Computed values

Formula & Symmetry & Case & Functional & Distance between the Zn-S neighbours that the load stretches most (at 12.5% tensile strain) [Å] & Distance between the Zn-S neighbours that the load stretches most (at 15% tensile strain) [Å] & Distance between the Zn-S neighbours that the load stretches most (at 17.5% tensile strain) [Å] & Distance between the Zn-S neighbours that the load stretches most (at 20% tensile strain) [Å] & Distance between the Zn-S neighbours that the load stretches most (at 22.5% tensile strain) [Å] & Distance between the Zn-S neighbours that the load stretches most (at 25% tensile strain) [Å] \\
\hline
zinc monosulfide & F$\bar{4}$3m, cubic & tensile axis ∥ [110], all other σ$_{ij}$ = 0 & r2SCAN meta-GGA & 2.434 & 2.460 & 2.487 & 2.514 & 2.541 & 2.569 \\